DFT results

1. Sn2GeSiO8 (Pmmm): GGA-PBE frequency of the lowest Γ-point optical mode (negative values denote imaginary frequencies) -72.13 cm^-1